{"formula": "C7H5BrTe2", "sg": "P2_1, No. 4", "xc": "r2SCAN+D3(BJ)", "average distance from the Te site to its first coordination shell [Å]": 1.919}
{"formula": "Ge5Te7", "sg": "C2/m", "xc": "r2SCAN", "average distance from the Te site to its first coordination shell [Å]": 2.864}
{"formula": "LiSeAsTe", "sg": "Cm, No. 8", "xc": "r2SCAN", "average distance from the Te site to its first coordination shell [Å]": 2.548}
{"formula": "Ag6AsPTe8", "sg": "Pm, No. 6", "xc": "r2SCAN", "remark": "doubtful: the result may have an error that comes from the set-up or the analysis", "average distance from the Te site to its first coordination shell [Å]": 2.689}
{"formula": "Cs2BaZn2Te4", "sg": "C2/m", "xc": "PBEsol", "average distance from the Te site to its first coordination shell [Å]": 2.710}
{"formula": "Ag3POTe3", "sg": "Cm, No. 8", "xc": "HSE06", "average distance from the Te site to its first coordination shell [Å]": 2.650}
{"formula": "ZrHfSeTe5", "sg": "Pm, No. 6", "xc": "r2SCAN+D3(BJ)", "average distance from the Te site to its first coordination shell [Å]": 2.951}
{"formula": "TaBiTe4", "sg": "C2/m, No. 12", "xc": "r2SCAN+D3(BJ)", "remark": "doubtful: the result may have an error that comes from the set-up or the analysis", "average distance from the Te site to its first coordination shell [Å]": 2.881}